{"formula": "ordered Mg₀.₂₅Cd₀.₇₅S₀.₇₅Se₀.₂₅", "sg": "P3m1, trigonal", "case": "(112̄0) face, thickness t = 8.3 Å", "xc": "DFT-LDA", "ionization energy [eV]": 6.17}
{"formula": "ScGe₂TaO₈", "sg": "I4̄m2, tetragonal", "case": "Cl on the O site (ClO) (site 1 of 2), 1 of 32 replaced", "xc": "WC", "net spin magnetization integrated over the cell [Bohr magnetons]": 1, "largest on-site spin moment [Bohr magnetons]": 0.334}
{"formula": "Sc₃In₂Te₆", "sg": "C2/m, monoclinic", "case": "(110) face, thickness t = 11.9 Å", "xc": "HSE", "calculated direct band gap [eV]": 0.428}
{"formula": "ordered W₀.₅Mo₀.₅SSe", "case": "N on the S site (NS) (next to 2 Mo and 1 W) in a sheet, 1 of 12 replaced", "xc": "HSE", "calculated widest band gap in the vicinity of the Fermi level [eV]": 1.147, "net spin magnetization integrated over the cell [Bohr magnetons]": 1, "largest on-site spin moment [Bohr magnetons]": 0.274}
{"formula": "ordered ScAl₁.₅In₀.₅Te₄", "sg": "C2/m, monoclinic", "xc": "BEEF-vdW", "remark": "doubtful: it includes the strain energy of another functional's geometry", "mixing energy relative to ScIn₂Te₄ and ScAl₂Te₄ in the Imma structure [meV atom⁻¹]": 3.681}
{"formula": "PdNi3Ga3Al", "sg": "R3", "case": "neutral C interstitial, 32-atom cell", "xc": "r²SCAN+rVV10", "electronic density of states near the Fermi level (within about 0.4 eV) [states/eV per atom]": 0.240}
{"formula": "Mg₂RuH₆", "sg": "Fm3̄m, cubic", "xc": "HSE12", "calculated direct band gap [eV]": 5.024}
{"formula": "Mg₃ScZr₂", "sg": "C2/m, monoclinic", "xc": "r²SCAN", "electronic density of states near the Fermi level (within about 0.4 eV) [states/eV per atom]": 0.871}
{"formula": "Cs6RbKAu4P4", "sg": "Cm", "xc": "HSE", "remark": "doubtful", "effective mass of electrons [m_0]": 0.44}
{"formula": "NiSiSe", "case": "(100) film, ~8 Å thick, outermost Se replaced by Te", "xc": "optB88-vdW", "ionization energy [eV]": 4.53}
{"formula": "IrCo₂Al₄", "sg": "R3̄m, rhombohedral", "case": "(0001) face, thickness t = 19.4 Å", "xc": "rev-vdW-DF2", "remark": "doubtful: it includes the strain energy of another functional's geometry", "surface energy γ [J/m²]": 1.95}
{"formula": "Li₅PS", "sg": "P4/mmm, tetragonal", "case": "neutral S monovacancy (VS), calculated in a cell of 56 atoms", "xc": "r²SCAN", "calculated widest band gap in the vicinity of the Fermi level [eV]": 1.582, "calculated gap between the highest occupied and lowest unoccupied levels [eV]": 1.582}
{"formula": "KTlS", "sg": "P2₁/m, monoclinic", "case": "(100) face, thickness t = 16.7 Å", "xc": "DFT-LDA", "EA [eV]": 2.25}
{"formula": "Cu₇Zn₂", "sg": "P6̄2m, hexagonal", "case": "(101̄0) face, thickness t = 12.0 Å", "xc": "HSE", "remark": "doubtful: it includes the strain energy of another functional's geometry", "surface energy γ [J/m²]": 1.23}
{"formula": "ordered Mg₀.₅Zn₀.₅GaAlO₄", "sg": "Imm2, orthorhombic", "case": "neutral Mg-on-Ga antisite defect (MgGa), calculated in a cell of 28 atoms", "xc": "r²SCAN", "mean radial shift ⟨Δr⟩ of the defect's first neighbours (negative if inward) [Å]": 0.054, "max. displacement of host atoms [Å]": 0.067}
{"formula": "Zn₇Al", "sg": "I4/mmm, tetragonal", "case": "(100) face, thickness t = 5.8 Å", "xc": "GGA-PBEsol", "vacuum work function [eV]": 4.39}
{"formula": "Rb2CrCl4", "sg": "I4/mmm", "case": "(001) surface, 7.9 Å film", "xc": "vdW-DF-cx", "net magnetization [μ_B/atom]": 0.57}
{"formula": "ordered CuGa₀.₅Al₀.₅S₂", "sg": "I4̄2m, tetragonal", "case": "Zn on the Cu site (ZnCu), doped with 25% zinc", "xc": "optB88-vdW", "calculated widest band gap in the vicinity of the Fermi level [eV]": 0.486, "calculated gap between the highest occupied and lowest unoccupied levels [eV]": 0.000}
{"formula": "NaNiSO₄F", "sg": "C2/c, monoclinic", "xc": "r²SCAN", "remark": "not the ground state", "largest on-site spin moment [Bohr magnetons]": 1.731}
{"formula": "AuIn3", "case": "(100) film, about 10 Å thick, with Sn for the outermost In", "xc": "HSE", "calculated band gap [eV]": 0.00}
{"formula": "Sr₃Mg₄Au₄", "sg": "Immm, orthorhombic", "case": "neutral Mg-on-Sr antisite defect (MgSr) (14-fold site), 33-atom cell, μ_i = μ_i(pure element)", "xc": "GGA-PBEsol", "E_f [eV]": 1.33}
{"formula": "ordered Sr₀.₅Ca₀.₅Ga₂O₄", "sg": "Imm2, orthorhombic", "case": "neutral O monovacancy (VO) (site 2 of 3), calculated in a cell of 28 atoms", "xc": "DD-RSH-CAM", "calculated widest band gap in the vicinity of the Fermi level [eV]": 5.317, "calculated gap between the highest occupied and lowest unoccupied levels [eV]": 5.317}
{"formula": "C15 TiCr₂", "case": "W on the Ti site (WTi), 1 of 8 replaced", "xc": "MS0", "electronic density of states near the Fermi level (within about 0.4 eV) [states/eV per atom]": 0.597}
{"formula": "La₃In₂", "sg": "Immm, orthorhombic", "case": "(010) face, thickness t = 11.1 Å", "xc": "GGA-PBEsol", "electronic density of states near the Fermi level (within about 0.2 eV) [states/eV per atom]": 1.201}